DFT results

DFT-r2SCAN gives orthorhombic Cr$_3$Ni$_2$Rh$_3$ (space group Immm) a magnetic moment of 0.00 μB/atom.

DFT-r2SCAN gives tetragonal CoPd$_5$Te (space group P4/mmm) a magnetic moment of 0.00 μB/atom.